Simulation summary

substitutional In replacing one N atom at a depth of 2.4 Å beneath the N-terminated ε-TaN(10-11) surface / BEEF-vdW on rescaled rev-vdW-DF2 geometries (remark: the same calculation in rev-vdW-DF2 missed its lab check on pure metals; metastable, as a structure with a displaced host atom lies over 1 eV lower; reference state: metastable, as a structure with a displaced host atom lies over 1 eV lower) / segregation energy (from the like site 4.8 Å deep, negative if this site is favored): -0.98 eV
Ti (P6_3/mmc), Hf substituting for Ti at the unstable stacking fault for 1/3[-12-10] slip on (10-10) / PBEsol on r2SCAN geometries (remark: not checked against measurements) / segregation energy (on the site nearest the fault plane, negative if bound): -0.163 eV
Ga in place of one Ni atom 1.4 Å below the Al-terminated NiAl(100) surface / BEEF-vdW on rescaled rev-vdW-DF2 geometries (remark: the same calculation in rev-vdW-DF2 missed its lab check on pure metals; run without spin, though it may be magnetic; metastable, as the impurity lies over 1 eV lower away from the site; reference state: run without spin, though it may be magnetic) / segregation energy (from the like site 4.3 Å deep, negative if this site is favored): -0.17 eV
SiC (P6_3mc), H interstitial at a 1SSF(4,2) on (0001), polytype 6H, Zhdanov numbers along the outward normal of the Si face, net charge +1 / r2SCAN (remark: not checked against measurements) / segregation energy (on the lowest site near the fault's middle, negative if bound, from the side of the polar fault on which the guest's energy is lower): 0.000 eV
IrAl (Pm-3m), nickel on an iridium site at an antiphase domain boundary lying on (110), fault vector 1/2[1-11], slid laterally off the ideal configuration / PBEsol on r2SCAN geometries (remark: not checked against measurements; the reference site may not be converged) / segregation energy (on the site nearest the fault plane, negative if bound): -0.314 eV
Ir_Co in CoSi(100) (Co/Si-terminated, site depth 3.0 Å) / BEEF-vdW on rescaled rev-vdW-DF2 geometries (remark: the same calculation in rev-vdW-DF2 missed its lab check on pure metals) / segregation energy (from the like site 4.3 Å deep, negative if this site is favored): -0.09 eV
BP (F-43m), C substituting for P at the (111) coherent twin boundary, rotational twin, charge state -1 / PBEsol on rescaled r2SCAN geometries (VASP) (remark: not checked against measurements; uncertain by about 0.005 eV from the potential step across the fault) / segregation energy (on the site nearest the fault plane, negative if bound, from the side of the polar fault on which the guest's energy is lower): 0.070 eV / segregation energy (on the lowest site near the fault, negative if bound, from the side of the polar fault on which the guest's energy is lower): 0.007 eV
ZnS (F-43m), interstitial He at the intrinsic stacking fault on (111), charge 0 / r2SCAN (remark: not checked against measurements) / segregation energy (on the lowest site in the fault, negative if bound): -0.172 eV
Zr (P63/mmc), S on Zr's site at the I2 stacking fault on (0001) / r2SCAN (remark: not checked against measurements; a lower structure may be missing; may be too low, as whole planes slid) / segregation energy (on the site nearest the fault plane, negative if bound): -0.431 eV
Hf_Sc defect in the topmost plane of the Sc-terminated (010) surface of ScSi, cell axes ordered c < a < b / r2SCAN+rVV10 on rescaled rev-vdW-DF2 geometries (remark: the same calculation in rev-vdW-DF2 missed its lab check on pure metals; run without spin, though it may be magnetic; reference state: run without spin, though it may be magnetic) / segregation energy (from the like site 4.8 Å deep, negative if this site is favored): 0.78 eV
Re (P63/mmc), Li on Re's site at the I2 stacking fault on (0001) / RPBE on r2SCAN geometries (remark: not checked against measurements) / segregation energy (on the site nearest the fault plane, negative if bound): -0.026 eV / segregation energy (on the lowest site near the fault, negative if bound): -0.067 eV
Si (P6_3/mmc), interstitial Li at the I3-type (T2) stacking fault on the (0001) plane, q = +1 / r2SCAN (VASP) (remark: not checked against measurements) / segregation energy (on the lowest site in or beside the fault, negative if bound): 0.015 eV
CdSe (P6_3mc), Cl substituting for Se at the I2 intrinsic stacking fault on (0001), q = +1 / PBEsol on rescaled r2SCAN geometries (VASP) (remark: not checked against measurements; uncertain by about 0.01 eV from the potential step across the fault) / segregation energy (on the site nearest the fault plane, negative if bound, from the side of the polar fault on which the guest's energy is lower): 0.032 eV / segregation energy (on the lowest site near the fault, negative if bound, from the side of the polar fault on which the guest's energy is lower): 0.003 eV
Br_Ti in the outermost plane of the mixed Si/Ti-terminated C54-TiSi2(131) surface, a < b < c setting, Br relaxes off-site / RPBE on rescaled rev-vdW-DF2 geometries (remark: the same calculation in rev-vdW-DF2 missed its lab check on pure metals; metastable, as the impurity lies lower away from the site; reference state: a host atom moved far off its site; reference state: metastable, as a structure with a displaced host atom lies lower) / segregation energy (from the like site 4.6 Å deep, negative if this site is favored): -5.12 eV
Ta (Im-3m), interstitial O at the coherent twin boundary on (112), after sliding sideways from the ideal structure / PBEsol on r2SCAN geometries (remark: not checked against measurements; may be too low, as whole planes slid; may not be converged with the cell's size) / segregation energy (on the lowest site in the fault, negative if bound): -0.416 eV
Ru (P6_3/mmc), Hf substituting for Ru at the (10-11) coherent twin boundary / r2SCAN (remark: not checked against measurements; the reference site may not be converged) / segregation energy (on the tighter site in the fault plane, negative if bound): 0.268 eV / segregation energy (on the lowest site near the fault, negative if bound): -0.530 eV
Hf (P63/mmc), interstitial O at the I2 stacking fault on (0001) / r2SCAN (remark: not checked against measurements) / segregation energy (on the lowest site in the fault, negative if bound): -0.032 eV
GaAs (F-43m), Mn on Ga's site at the antiphase boundary on (110), after sliding sideways from the ideal structure, charge -1 / HSE06 on r2SCAN geometries (VASP) (remark: not checked against measurements; the reference site may not be converged) / segregation energy (on the site nearest the fault plane, negative if bound): 0.521 eV / segregation energy (on the lowest site near the fault, negative if bound): -0.090 eV
Ir substituting for one Si atom at a depth of 2.7 Å in Si-terminated IrSi(011), indexed with b < a < c / RPBE on rescaled rev-vdW-DF2 geometries (remark: the same calculation in rev-vdW-DF2 missed its lab check on pure metals; a whole plane shifted sideways, so it may depend on the slab's size; reference state: a whole plane shifted sideways, so it may depend on the slab's size) / segregation energy (from the like site 4.5 Å deep, negative if this site is favored): 0.37 eV
RhAl (Pm-3m), nickel on an aluminum site at an antiphase domain boundary lying on (110), fault vector 1/2[1-11], slid laterally off the ideal configuration / r2SCAN (remark: not checked against measurements) / segregation energy (on the site nearest the fault plane, negative if bound): 0.333 eV / segregation energy (on the lowest site near the fault, negative if bound): 0.248 eV
Pt (Fm-3m), Re substituting for Pt at the (111) coherent twin boundary / PBEsol on r2SCAN geometries (remark: not checked against measurements; the reference site may not be converged) / segregation energy (on the site nearest the fault plane, negative if bound): -0.062 eV
GaP (F-43m), oxygen on a phosphorus site at an antiphase domain boundary lying on (110), after a lateral shift from the ideal structure, charge state +1 / PBEsol on r2SCAN geometries (remark: not checked against measurements; the reference site may not be converged; the charge may not stay on the guest) / segregation energy (on the site nearest the fault plane, negative if bound): 0.221 eV / segregation energy (on the lowest site near the fault, negative if bound): -0.288 eV
InAs (F-43m), Fe substituting for In at an intrinsic stacking fault (ISF) on (111), q = 0 / HSE06 on r2SCAN geometries (VASP) (remark: not checked against measurements) / segregation energy (on the site nearest the fault plane, negative if bound): -0.014 eV / segregation energy (on the lowest site near the fault, negative if bound): -0.014 eV